## Ga3Fe2 (P-3m1)
HSEsol results
computed electronic band gap: 0.00 eV

## PtTa (P4/nmm), neutral Pt_Ta, 32-atom host supercell, Pt-rich regime
r²SCAN+SOC results
remark: doubtful: it includes the strain energy of another functional's geometry
formation energy E_f: 0.23 eV